First-principles data

GaSb, Ga–Te complex (Ga$_\text{Sb}$–Te$_\text{Sb}$), charge -1, atom: Sb with 4 Ga at 2.64 to 2.69 Å, 4.3 Å from the defect by DFT (r2SCAN) => QTAIM atomic charge of Sb in the ground state -0.32 e, defect-induced change in the Bader charge on antimony -0.01 e